Compound  Symmetry  System  Theory  Theoretical band-gap energy [eV]
Sn$_{2}$HfS$_{3}$Se$_{3}$  No. 146  ultrathin sheet, 2 layers  HSE06+D3  1.1
SnGe3SSe3  Pm  -  AM05  0.0
MoCrCN (11$\bar{2}$0) surface  No. 164  5.5 Å film  DFT-PBEsol  0.0
Zn2Si2PSbAs2  C2  -  PBEsol+SOC  0.6
Sn$_{2}$Cu  -  (001) thin film, about 12 Å thick, with Sb for the outermost Sn  HSE12  0.0
Au$_{3}$TiMg$_{2}$  No. 123  -  PBEsol+DMFT  0.0
Cr$_{2}$W  -  (10$\bar{1}$0) thin film, about 8 Å thick, with Mo for the outermost Cr  DFT-HSE06  0.0
Ga$_{4}$YMg$_{2}$ (001) surface  No. 15  14.4 Å film  DFT-HSE06  0.0
Al$_{4}$CoRu$_{3}$  -  (100) thin film, about 8 Å thick ({110} on the underlying cubic axes), with Ni for the outermost Al  DFT-r2SCAN  0.0
Hg$_{3}$SeTe$_{2}$  No. 44  -  DFT-PBEsol  0.0
Al$_{3}$Ni$_{2}$Mn  No. 123  -  optPBE-vdW  0.0
CaMgLa4S6  P2/m  -  DFT-r2SCAN  0.0
InZn$_{3}$Ag$_{3}$ (0001) surface  No. 176  11.6 Å film  HSE12s  0.0
Mg2Ir3Zn6  -  (100) film, about 9 Å thick (on the ordered crystal's own axes)  DFT-HSE06  0.0
MnGeTe$_{3}$  No. 148  -  PBEsol+DMFT  0.0
Mo$_{5}$TiTa$_{3}$  No. 8  -  DFT-r2SCAN  0.0
full-Heusler AuBa$_{2}$Sb  -  -  PBE0-1/3  1.8
Rb3TlTa2S2Br10  Pmm2  -  vdW-DF3-opt2  1.6
MgYAu4Zn2  -  (11-20) film, about 9 Å thick, with Cu for the outermost Au  DFT-HSE06  0.0
Cu5Al2  R-3m  (0001) surface, 14.3 Å film  BEEF-vdW  0.0
CaYAgS3  P21/m  (100) surface, 14.6 Å film  DFT-HSE06  1.8
AuSn2Sb  R-3m  (10-10) surface, 3.6 Å film  DFT-HSE06  0.0
BiSn$_{2}$SbTe$_{5}$ (010) surface  No. 8  9.3 Å film  DFT-r2SCAN  0.2
GaNiLa (11$\bar{2}$0) surface  No. 194  6.4 Å film  HSEsol  0.0
Pb$_{3}$TeO$_{4}$I$_{2}$ (010) surface  No. 38  11.4 Å film  HISS+SOC  2.8
Ti3Si2  P4/mbm  -  DFT-HSE06  0.0
CoIr$_{2}$Ge$_{4}$  -  (110) thin film, about 10 Å thick (on the ordered crystal's own axes), with Al for the outermost Ge  DFT-HSE06  0.0
Ga$_{2}$Mn$_{2}$Si  -  (0001) thin film, about 10 Å thick (on the ordered crystal's own axes), with Al for the outermost Ga  DFT-HSE06  0.0
yttrium zirconate (010) surface  No. 12  4.7 Å film  DFT-PBEsol  3.3
W$_{2}$VSi$_{6}$ (001) surface  No. 21  19.3 Å film  DFT-HSE06  0.0
BaPbCl4  P4/mmm  (101) surface, 8.2 Å film  DFT-r2SCAN  3.9
V2CuGa  P21/m  (001) surface, 8.3 Å film  DFT-PBEsol  0.0